{"formula": "reaction in water in which H2O2, acting with HCl, oxidizes the Si–Ge bond of Si(GeH3)3-GeH3 (a molecular model of SiGe)", "case": "extra explicit H2O: 3, etchant: 1 M and preassociated, oxidation: single-step", "xc": "B3LYP-D4/C-PCM", "remark": "this method missed its lab check; ωB97M-V's barriers for Ge and SiGe are far above those from measured etch rates", "Gibbs energy rise at 25 °C (between the two points that set ωB97M-V's barrier) [kJ/mol]": 126.6}
{"formula": "the aqueous cleavage of the Si-N bond of SiF3-NHSiH3 (a cluster model of silicon nitride) by acid hydrolysis with H3O⁺", "case": "no further explicit waters, etchant at 1 mol/L, associative path", "xc": "B3LYP-D4/C-PCM", "remark": "this method missed its lab check; with so few waters the barrier may be far off; ωB97M-V's Si-N barriers are far below those from measured etch rates", "Gibbs energy rise at 25 °C (between the two points that set ωB97M-V's barrier) [kJ/mol]": 92.1}
{"formula": "Si–O bond scission of Si(OH)2–O by H3PO4 together with the H3O⁺ cation in water, cyclic Si(OH)2O(SiH2O) (cluster model for strained SiO2)", "case": "reactants plus 3 explicit H2O, preformed etchant complex conc. 1 M, associative mechanism", "xc": "B3LYP-D4/C-PCM", "remark": "this method missed its lab check", "Gibbs energy rise at 25 °C (between the two points that set ωB97M-V's barrier) [kJ/mol]": 19.1}
{"formula": "the aqueous cleavage of the Si-N bond of SiF3-NHCH3 (a cluster model of SiCN) by H3PO4", "case": "3 further explicit waters, etchant at 1 mol/L, associative path", "xc": "B3LYP-D4/C-PCM", "remark": "this method missed its lab check; ωB97M-V's Si-N barriers are far below those from measured etch rates", "Gibbs energy rise at 25 °C (between the two points that set ωB97M-V's barrier) [kJ/mol]": 77.9}
{"formula": "aqueous-phase HF2⁻ attack cleaving the Nb–N linkage of the NbO(OH)2-NHNbO(OH)2 cluster representing an oxidized niobium nitride surface", "case": "plus 3 explicit H2O, etchant conc. 1 M, route beginning with attachment of the incoming group to the metal", "xc": "B3LYP-D4/C-PCM", "remark": "this method missed its lab check; the vibrations don't confirm a saddle; the metal has fewer neighbors than in many solids, so may react far more easily than its film; the metal may hold too few waters; ωB97M-V's barriers on metals are below measured ones; forms with a further bridge, which can be much lower, were left out", "Gibbs energy rise at 25 °C (between the two points that set ωB97M-V's barrier) [kJ/mol]": 24.1}
{"formula": "cleavage of the Si–O bond by H3PO4 in water for the Si(OH)3-OSiH3 cluster model of SiO2", "case": "1 M etchant, no further explicit water, associative path", "xc": "B3LYP-D4/C-PCM", "remark": "this method missed its lab check", "Gibbs energy rise at 25 °C (between the two points that set ωB97M-V's barrier) [kJ/mol]": 84.2}
{"formula": "the aqueous cleavage of the Si-O bond of SiF3-OHf(OH)3 (a cluster model of a silicate of Hf) by HF with H3O⁺", "case": "3 further explicit waters, etchant at 1 mol/L, its parts already together, associative path", "xc": "B3LYP-D4/C-PCM", "remark": "this method missed its lab check; the metal has fewer neighbors than in many solids, so may react far more easily than its film; the metal may hold too few waters; forms with a further bridge, which can be much lower, were left out", "Gibbs energy rise at 25 °C (between the two points that set ωB97M-V's barrier) [kJ/mol]": 39.3}
{"formula": "reaction of the HF2⁻ anion with Si(OH)2F–OSi(OH)3 (model compound for SiO2) that cleaves the Si–O linkage in water", "case": "1 M etchant, 2 more waters treated explicitly, associative channel", "xc": "B3LYP-D4/C-PCM", "remark": "this method missed its lab check", "Gibbs energy rise at 25 °C (between the two points that set ωB97M-V's barrier) [kJ/mol]": 57.5}